First-principles data

compound	functional	Hirshfeld charge q_Ru in reactant 1 [e]	length of the reacting O–H bond in the second reactant [Å]	BO_Mayer(O–H) of the reacting bond in reactant 2	Hirshfeld atomic charge q(O) in the second reactant [e]
oxidative addition reaction Ru(CH2CHCHCH2)(CO)2 + CH3OH → RuH(CH2CHCHCH2)(CH3O)(CO)2 in the gas phase	ωB97X-D3(BJ)	0.31	0.96	0.98	-0.26